Compound; Space group; Case; Functional; Remark; Isotropic ²⁷Al hyperfine coupling a [MHz]; Axial ²⁷Al hyperfine coupling b (A∥ = a + 2b) [MHz]
wurtzite aluminum nitride; P6_3mc; rhenium-on-aluminum substitution, charge +3, spin 1/2, about Cs symmetry, nucleus: Al with 4 N at 1.85 to 2.01 Å, 3.22 Å from the atom with the most spin, mean of 2 alike; PBEsol on HSE06 geometries; the isotropic part lacks core polarization; 8.61; 1.23
α-aluminum oxide; R-3c; iridium interstitial defect, charge -2, spin 1/2, about C1 symmetry, nucleus: Al with 4 O at 1.76 to 1.90 Å and 1 Ir at 2.25 Å, 2.25 Å from the atom with the most spin; DD-PBE0 on HSE06 geometries; "a lower, rearranged state exists; the isotropic part lacks core polarization"; -7.78; 1.20